When ordered CsNbI1.5Br1.5 (Amm2) ((001) plane strained biaxially by +1%) is calculated with LDA, the strain energy Es is 0.814 meV atom⁻¹ and the mean in-plane stress σ∥ (positive = tensile) is 0.397 GPa.
When anti-Ruddlesden-Popper Ba4Sb2O (I4/mmm) (ε_[110] = -3%, uniaxial) is calculated with PBE, the strain energy Es is 6.562 meV atom⁻¹ and the uniaxial stress (tension positive) is -1.906 GPa.
We ran PBE+D3(BJ) on tetragonal tin(II) oxide ((100) plane strained biaxially by +1.6%) and found that its strain energy Es is 0.550 meV atom⁻¹, its mean in-plane stress σ∥ (positive = tensile) is 0.458 GPa and its density of states within about 0.2 eV of the Fermi energy is 0.033 states/eV per atom.
We ran PBEsol on Mg2CrMoO8 (Amm2) (ε_[100] = -1.5%, uniaxial) and found that its strain energy Es is 0.837 meV atom⁻¹ and its uniaxial stress (tension positive) is -1.204 GPa.
We ran PET-OMat-S (machine-learned potential) on PtNi3SiGe3 (Pm) ((001) biaxial strain, ε∥ = -3.6%, ε⊥ = 0) and found that its strain energy Es is 42.32 meV atom⁻¹ and its mean in-plane stress σ∥ (positive = tensile) is -14.60 GPa.
We ran PBEsol on Al3As2Sb (P3m1) (+1.5% [0001] uniaxial strain, lateral dimensions fixed) and found that its strain energy Es is 2.126 meV atom⁻¹ and its uniaxial stress (tension positive) is 1.857 GPa.
We ran r2SCAN+D3(BJ)-ATM+SOC on Li2ZrTeO6 (R3) ((0001) plane strained biaxially by +1.6%) and found that its strain energy Es is 3.837 meV atom⁻¹ and its mean in-plane stress σ∥ (positive = tensile) is 3.531 GPa.
When ordered In0.5Al0.5P0.5As0.5 (R3m) ((10-10) plane strained biaxially by -2%) is calculated with PET-MAD-S 1.6 (machine-learned potential), the strain energy Es is 7.847 meV atom⁻¹ and the mean in-plane stress σ∥ (positive = tensile) is -2.612 GPa.
When In3PAsSb (Imm2) (+1.5% biaxial strain in the (100) plane, other dimensions held) is calculated with PET-MAD-S 1.6 (machine-learned potential), the strain energy Es is 5.202 meV atom⁻¹ and the mean in-plane stress σ∥ (positive = tensile) is 1.810 GPa.
When Ba3Cd2Sb4 (C2/m) (+1% uniaxial strain along [010]) is calculated with PET-OMat-S (machine-learned potential), the strain energy Es is 0.362 meV atom⁻¹ and the uniaxial stress (tension positive) is 0.343 GPa.
When Hf2WTiO8 (C2/m) (+1.6% biaxial strain in the (010) plane, other dimensions held) is calculated with PBE, the strain energy Es is 7.671 meV atom⁻¹ and the mean in-plane stress σ∥ (positive = tensile) is 6.810 GPa.
When Ta3C2Si (P63/mmc) ((0001) plane strained biaxially by -1.5%) is calculated with PET-OMat-S (machine-learned potential), the strain energy Es is 7.108 meV atom⁻¹ and the mean in-plane stress σ∥ (positive = tensile) is -6.084 GPa.
We ran EAM (force field) on CoFe3 (P4/mmm) ((001) biaxial strain, ε∥ = +1.5%, ε⊥ = 0) and found that its strain energy Es is 6.022 meV atom⁻¹ and its mean in-plane stress σ∥ (positive = tensile) is 5.422 GPa.
We ran MEAM (force field) on MnCoNi6 (P4/mmm) (-1.5% uniaxial strain along [001]) and found that its strain energy Es is 1.083 meV atom⁻¹ and its uniaxial stress (tension positive) is -2.078 GPa.
We ran PET-OMat-S (machine-learned potential) on Fe2Co3Ni3 (Fmmm) (ε_[010] = -3%, uniaxial) and found that its strain energy Es is 3.317 meV atom⁻¹ and its uniaxial stress (tension positive) is -3.076 GPa.
When GaB5P6 (Cm) ((001) plane strained biaxially by -0.75%) is calculated with MACE-MPA-0 (machine-learned potential), the strain energy Es is 1.355 meV atom⁻¹ and the mean in-plane stress σ∥ (positive = tensile) is -2.297 GPa.
We ran PBE on ZnInAlO4 (Imma) ([100]–[001] shear strain: +2.25%) and found that its strain energy Es is 1.742 meV atom⁻¹ and its τ_shear is 2.156 GPa.
We ran MACE-MPA-0 (machine-learned potential) on a freestanding sheet of BiSbSe3 (under an in-plane biaxial strain of +1%) and found that its strain energy Es is 1.249 meV atom⁻¹ and its average in-plane stress (tensile positive) is 0.667 N/m.
We ran PBE on W2MoO9 (Cmmm) (ε_[001] = -1.6%, uniaxial) and found that its strain energy Es is 7.177 meV atom⁻¹ and its uniaxial stress (tension positive) is -9.243 GPa.
When ordered Al0.75In0.25N (Pm-3m) (ε_[110] = -1%, uniaxial) is calculated with PET-OMat-S (machine-learned potential), the strain energy Es is 1.250 meV atom⁻¹ and the uniaxial stress (tension positive) is -4.079 GPa.
When Cd3ZnSe4 (Cm) (-2% biaxial strain in the (010) plane) is calculated with SevenNet-0 (machine-learned potential), the strain energy Es is 4.405 meV atom⁻¹ and the mean in-plane stress σ∥ (positive = tensile) is -1.210 GPa.
We ran r2SCAN+rVV10 on ZnCd2Hg3S3Te3 (Cm) ((001) plane strained biaxially by +1%) and found that its strain energy Es is 1.613 meV atom⁻¹ and its mean in-plane stress σ∥ (positive = tensile) is 0.869 GPa.
When ordered Mg0.5Zn0.5TiO3 (R3) ((0001) plane strained biaxially by +0.5%) is calculated with PBE+U (remark: doubtful: it includes the strain energy of another functional's geometry), the strain energy Es is -0.066 meV atom⁻¹.
When ordered YIn0.5Ga1.5N3 (P31m) ((0001) biaxial strain, ε∥ = -3%, ε⊥ = 0) is calculated with PBEsol, the strain energy Es is 25.47 meV atom⁻¹ and the mean in-plane stress σ∥ (positive = tensile) is -10.07 GPa.
When Ru2PtAg (P3m1) (-1.5% biaxial strain in the (0001) plane) is calculated with PBEsol (remark: doubtful), the strain energy Es is 12.06 meV atom⁻¹.
We ran PBE on wurtzite gallium monophosphide (P63mc) ((0001) biaxial strain, ε∥ = +1.5%, ε⊥ = 0) and found that its strain energy Es is 5.181 meV atom⁻¹ and its mean in-plane stress σ∥ (positive = tensile) is 2.753 GPa.
When a sheet of MoS2 (+0.8% uniaxial strain in its plane, at right angles to a shortest lattice vector) is calculated with PBEsol, the strain energy Es is 0.663 meV atom⁻¹ and the uniaxial stress as force per unit width (positive for tension) is 1.047 N/m.
When cuprous hydride (P63mc) ((10-10) plane strained biaxially by -1%) is calculated with CHGNet 0.3.0 (machine-learned potential), the strain energy Es is 0.364 meV atom⁻¹ and the mean in-plane stress σ∥ (positive = tensile) is -0.603 GPa.
We ran r2SCAN on ordered PtGe0.125Si0.875 (Pm) ((010) plane strained biaxially by -2.25%) (remark: doubtful) and found that its strain energy Es is 11.96 meV atom⁻¹.
We ran PBE on zinc aluminate spinel (Fd-3m) ((001) plane strained biaxially by -0.8%) and found that its strain energy Es is 1.142 meV atom⁻¹ and its mean in-plane stress σ∥ (positive = tensile) is -2.160 GPa.
We ran PBE on Ba2ZrPbO6 (P4/mmm) ((110) plane strained biaxially by +1%) and found that its strain energy Es is 2.372 meV atom⁻¹ and its mean in-plane stress σ∥ (positive = tensile) is 2.536 GPa.
When MgAg2GeTe4 (I-4) (-0.8% biaxial strain in the (001) plane) is calculated with PET-MAD-S 1.6 (machine-learned potential), the strain energy Es is 0.484 meV atom⁻¹ and the mean in-plane stress σ∥ (positive = tensile) is -0.302 GPa.